Calculated properties

According to r2SCAN, hexagonal IrRhZn4Si2 [P-6m2] has a near-Fermi-level density of states (DOS, window half-width ≈ 0.2 eV) of 0.168 states/eV per atom.

At the HSEsol+SOC level, 2H-TaS2 [P63/mmc] (+3% uniaxial strain along [1-100]) shows a near-Fermi-level density of states (DOS, window half-width ≈ 0.2 eV) of 0.518 states/eV per atom.

At the r2SCAN level, TiAl3-type Pd3In [I4/mmm] (+2% biaxial strain in the (110) plane, other dimensions held) shows a near-Fermi-level density of states (DOS, window half-width ≈ 0.2 eV) of 0.385 states/eV per atom, a mean Fermi speed of 6.910 10⁵ m/s, an E_strained − E_unstrained of 13.21 meV per atom and a mean biaxial stress (tension positive) of 6.247 GPa.

At the r²SCAN+rVV10 level, trigonal TiMoS3Se [P3m1] (+0.75% uniaxial strain along [11-20]) shows a near-Fermi-level density of states (DOS, window half-width ≈ 0.2 eV) of 0.358 states/eV per atom.

According to r2SCAN, Ti3Co2Ag3 [P-62m] (on the lattice of Ti3Co2Cu3) has a near-Fermi-level density of states (DOS, window half-width ≈ 0.2 eV) of 0.565 states/eV per atom.

At the PBEsol level, Hf2AlC MAX phase [P63/mmc] shows a near-Fermi-level density of states (DOS, window half-width ≈ 0.2 eV) of 0.292 states/eV per atom, an isotropic shear modulus μ (Hill approximation) of 111.3 GPa, an E_Hill of 265.4 GPa, a single-crystal elastic constant C11 of 304.5 GPa, a single-crystal elastic constant C12 of 68.12 GPa and a single-crystal elastic constant C13 of 70.85 GPa.

At the PBEsol level, L12 TiPd3 (+1% biaxial strain in the (001) plane) shows a near-Fermi-level density of states (DOS, window half-width ≈ 0.2 eV) of 0.568 states/eV per atom, a mean Fermi speed of 2.049 10⁵ m/s, an E_strained − E_unstrained of 2.429 meV per atom and a mean biaxial stress (tension positive) of 2.707 GPa.

At the HSEsol+SOC level, orthorhombic HfPb2 [Cmcm] shows a near-Fermi-level density of states (DOS, window half-width ≈ 0.2 eV) of 0.284 states/eV per atom.